DFT results

vdW-DF-cx gives Ba2Sr2HfTiS8 (space group No. 38) (remark: doubtful: it includes the strain energy of another functional's geometry) an energy of formation of -2.15 eV per atom.
HSE predicts that InY<sub>4</sub>Se<sub>3</sub> (space group I4/mmm) (remark: doubtful: it includes the strain energy of another functional's geometry) has an energy of formation of -1.65 eV per atom.